Ga2CS [R3m], (11-20) surface, 10.5 Å film | DFT-HSE06 | calculated bandgap energy 1.87 eV